DFT results

Rh$_{2}$TiSi [I4/mmm, No. 139]
functional: r2SCAN meta-GGA
nearest neighbours (Rh–Si): 2.64 Å
nearest neighbours (Rh–Ti): 2.64 Å

Ti$_{6}$VSb [Amm2, No. 38]
functional: r2SCAN meta-GGA
nearest neighbours (Ti–V): 2.73 Å
nearest neighbours (Ti–Ti): 2.79 Å
nearest neighbours (Ti–Sb): 2.84 Å

Tl$_{3}$MgCl$_{5}$ [I4/mcm, No. 140]
functional: r²SCAN+rVV10
nearest neighbours (Mg–Cl): 2.33 Å
nearest neighbours (Tl–Cl): 3.10 Å

NiP$_{2}$O$_{7}$ [C2, No. 5]
functional: r²SCAN+U
nearest neighbours (P–O): 1.51 Å
nearest neighbours (Ni–O): 1.98 Å

Y$_{2}$AgIn$_{2}$ [P4/mbm, No. 127]
functional: r2SCAN meta-GGA
nearest neighbours (Ag–In): 2.84 Å
nearest neighbours (Y–In): 3.10 Å

Pt3Cd [Cmmm]
functional: r2SCAN meta-GGA
nearest neighbours (Pt–Cd): 2.81 Å
nearest neighbours (Pt–Pt): 2.81 Å

TaTe2Cl6 [P-1]
functional: r²SCAN+rVV10
nearest neighbours (Ta–Cl): 2.32 Å
nearest neighbours (Te–Te): 2.70 Å

C$_{14}$H$_{8}$Cl$_{2}$ [P$\bar{1}$, No. 2]
functional: r²SCAN+rVV10
nearest neighbours (C–H): 1.08 Å
nearest neighbours (C–C): 1.37 Å
nearest neighbours (C–Cl): 1.74 Å

Zr$_{3}$Pd$_{2}$Al$_{7}$ [R$\bar{3}$m, No. 166]
functional: r2SCAN meta-GGA
nearest neighbours (Pd–Al): 2.56 Å
nearest neighbours (Al–Al): 2.60 Å
nearest neighbours (Zr–Pd): 3.06 Å
nearest neighbours (Zr–Al): 3.07 Å

K$_{5}$CuO$_{2}$Se [P4/mmm, No. 123]
functional: r²SCAN+rVV10
nearest neighbours (Cu–O): 1.78 Å
nearest neighbours (K–O): 2.60 Å
nearest neighbours (K–Se): 3.45 Å

Rb$_{2}$NiMnCl$_{6}$ [R$\bar{3}$m, No. 166]
functional: r²SCAN+U+rVV10
nearest neighbours (Ni–Cl): 2.41 Å
nearest neighbours (Mn–Cl): 2.49 Å
nearest neighbours (Rb–Cl): 3.49 Å

Ca3InBi2N [Immm]
functional: r²SCAN+rVV10
nearest neighbours (In–N): 2.33 Å
nearest neighbours (Ca–N): 2.38 Å
nearest neighbours (Ca–Bi): 3.26 Å

Ba3LaV3O12 [Cm]
functional: r2SCAN meta-GGA
nearest neighbours (V–O): 1.67 Å
nearest neighbours (La–O): 2.34 Å
nearest neighbours (Ba–O): 2.53 Å

KMgAlH$_{6}$ [P312, No. 149]
functional: r2SCAN meta-GGA
nearest neighbours (Al–H): 1.75 Å
nearest neighbours (Mg–H): 1.93 Å
nearest neighbours (K–H): 2.60 Å

AgPaSe3 [C2/m]
functional: r²SCAN+rVV10
nearest neighbours (Ag–Se): 2.73 Å
nearest neighbours (Pa–Se): 2.77 Å

ZrGe$_{3}$ [Cmcm, No. 63]
functional: r2SCAN meta-GGA
nearest neighbours (Ge–Ge): 2.46 Å
nearest neighbours (Zr–Ge): 2.82 Å

C$_{10}$H$_{8}$CaCuO$_{11}$ [C2/c, No. 15]
functional: r²SCAN+rVV10
nearest neighbours (H–O): 0.97 Å
nearest neighbours (H–C): 1.08 Å
nearest neighbours (C–O): 1.25 Å
nearest neighbours (C–C): 1.39 Å
nearest neighbours (Cu–O): 1.96 Å
nearest neighbours (Ca–O): 2.25 Å

half-Heusler ZrCoSb [F$\bar{4}$3m, No. 216]
functional: r2SCAN meta-GGA
nearest neighbours (Co–Sb): 2.63 Å
nearest neighbours (Zr–Co): 2.63 Å

Pd$_{5}$Bi [C2/m, No. 12]
functional: r2SCAN meta-GGA
nearest neighbours (Pd–Pd): 2.81 Å
nearest neighbours (Pd–Bi): 2.84 Å

C$_{9}$H$_{13}$ClO$_{4}$ [P2$_{1}$, No. 4]
functional: r²SCAN+rVV10
nearest neighbours (H–O): 0.98 Å
nearest neighbours (C–H): 1.08 Å
nearest neighbours (C–O): 1.22 Å
nearest neighbours (C–C): 1.34 Å
nearest neighbours (C–Cl): 1.82 Å

V3Ni12Al [P-6m2]
functional: r2SCAN meta-GGA
nearest neighbours (Ni–Ni): 2.46 Å
nearest neighbours (V–Ni): 2.46 Å
nearest neighbours (Ni–Al): 2.48 Å

AgAt (silver astatide) [F$\bar{4}$3m, No. 216]
functional: r²SCAN+rVV10
nearest neighbours (Ag–At): 2.90 Å

Ti$_{3}$AsN$_{2}$ [P6$_{3}$/mmc, No. 194]
functional: r2SCAN meta-GGA
nearest neighbours (Ti–N): 2.09 Å
nearest neighbours (Ti–As): 2.60 Å

LaMgAg2 [Amm2]
functional: r2SCAN meta-GGA
nearest neighbours (Ag–Ag): 2.81 Å
nearest neighbours (Mg–Ag): 3.00 Å
nearest neighbours (La–Ag): 3.01 Å